First-principles data

formula & symmetry & system & theory & theoretical bandgap energy [eV] \\
\hline
Cd6S2Se3Te & Cm & +0.8% biaxial strain in the (001) plane & DFT (PBEsol) & 0.29 \\
Al2GeSe & I-42d & - & DD-r2SCANH & 1.93 \\
F3 P1 & Ama2, orthorhombic & biaxially strained by +1.5% in the (100) plane, cell otherwise fixed & GW (G0W0 from r2SCAN) & 10.35 \\
Hg1 Pb4 Te5 & I4/mmm, tetragonal & biaxially strained by +2% in the (001) plane, cell otherwise fixed & DFT (PBEsol) & 0.00 \\
Co1 Ir3 & I4/mmm, tetragonal & uniaxial strain ∥ [001]: +2%, transverse dimensions constant & HSE06 hybrid DFT & 0.00 \\
Co1 Mn1 Ni3 Pt4 & Imm2, orthorhombic & biaxially strained by +3% in the (001) plane, cell otherwise fixed & PBEsol+DMFT & 0.00 \\
Al3 Co2 W3 & P-62m, hexagonal & (11-20)-plane biaxial strain: -1.2% & r2SCAN meta-GGA & 0.00 \\
F1 H5 Sn1 Tl2 & I4mm, tetragonal & - & DFT (PBEsol) & 1.32 \\